{"compound": "gold vanadium sulfide AuV2S4", "space_group": "Imm2, orthorhombic", "method": "DFT (r2SCAN)", "total magnetic moment per atom [μB per atom]": 0.00}
{"compound": "gallium selenide Ga3Se4", "space_group": "P-43m, cubic", "method": "r2SCAN+rVV10", "total magnetic moment per atom [μB per atom]": 0.00}